Computed values

Q: What does r2SCAN+SOC give for the (10-10) facet of Sr<sub>6</sub>RhSb<sub>2</sub> in P-62m, #189 (22.5 Å slab)?
A: The WF is 2.39 eV.

Task: estimate the HSE06 hybrid DFT result for the (110) surface of Ba8AuIn2 in C2/m (11.2 Å film).
Answer: WF 2.39 eV

Q: What does DFT (PBEsol) give for the (110) surface of TiV2 in I4/mmm (6.4 Å film)?
A: The WF is 4.76 eV.

Q: What does HISS give for the (100) facet of Ba<sub>2</sub>Mg<sub>6</sub>In in C2/m, #12 (10.6 Å slab)?
A: The WF is 2.73 eV.

Q: What does HSE06 hybrid DFT give for the (110) facet of Mn<sub>4</sub>FePtNi<sub>4</sub> in P4mm, #99 (6.1 Å slab)?
A: The WF is 4.22 eV.

Task: estimate the vdW-DF3-opt1 result for the (001) facet of Ta<sub>6</sub>Nb<sub>5</sub> in C2/m, #12 (18.5 Å slab).
Answer: WF 4.10 eV

Task: estimate the TASK result for the (110) facet of Ta<sub>2</sub>AuAl in P4mm, #99 (6.0 Å slab).
Answer: WF 4.23 eV

Q: What does HSEsol give for the (010) facet of Ag<sub>2</sub>In<sub>5</sub>Sn in Cm, #8 (6.4 Å slab) (remark: doubtful)?
A: The WF is 4.20 eV.

Q: What does r2SCAN+D3(BJ)-ATM give for the (10-10) facet of Zr<sub>3</sub>Au<sub>3</sub>Cu<sub>2</sub> in P-62m, #189 (5.9 Å slab)?
A: The WF is 3.87 eV.

Q: What does HSE06 hybrid DFT give for a neutral W vacancy (next to 4 S and 2 Te) in a sheet of NbW<sub>2</sub>S<sub>5</sub>Te (27-atom supercell) (remark: doubtful)?
A: The WF is 5.34 eV.

Q: What does r2SCAN meta-GGA give for the (110) facet of SnTe<sub>3</sub> in P4/mmm, #123 (18.9 Å slab) (remark: doubtful)?
A: The WF is 4.42 eV.

Task: estimate the DFT (PBEsol) result for the (100) facet of gadolinium cuprate (Gd<sub>2</sub>CuO<sub>4</sub>) in I4/mmm, #139 (5.8 Å slab).
Answer: WF 4.35 eV